Sn3Te4Se2, sheet
functional: PBEsol
EA: 5.16 eV

α-GaGeTe, nanosheet, 1-layer slab
functional: PBE+D2
EA: 4.06 eV

In₂GaP₂As (010) surface (space group Imm2, orthorhombic), t_film = 6.1 Å
functional: PBEsol
EA: 4.51 eV

B1 AlN (110) surface, t_film = 15.7 Å
functional: LDA
EA: 3.53 eV
expt.: AlN (phase not stated): electron affinity 1.9 eV (clean surface, approximate)

PVC₂, nanosheet
functional: PBEsol
EA: 5.99 eV

cotunnite-type CaH₂ (010) surface (space group Pnma, orthorhombic), t_film = 7.1 Å
functional: PBEsol
EA: 1.40 eV

anhydrite (CaSO4) (space group Cmcm), (001) surface, 10.5 Å film
functional: PBEsol
EA: 1.61 eV

InGaAs₂ (100) surface (space group C2, monoclinic), t_film = 14.8 Å
functional: PBEsol
EA: 4.28 eV

rock salt PbTe (001) surface, t_film = 9.7 Å
functional: HSE06
EA: 3.54 eV
expt.: PbTe (Fm-3m): electron affinity 4.6 eV

ScGe₂SbS₅ (space group P3m1, trigonal), nanosheet, 1-layer slab
functional: rVV10
remark: doubtful
EA: 5.71 eV

rhombohedral LiNbO₃ (11-20) surface (space group R3c, rhombohedral), t_film = 5.1 Å
functional: PBEsol
EA: 2.78 eV
expt.: LiNbO3 (R3c): electron affinity 1.5 eV

PbCdTe₂ (11-20) surface (space group R-3m, rhombohedral), t_film = 9.0 Å
functional: RPBE
EA: 3.77 eV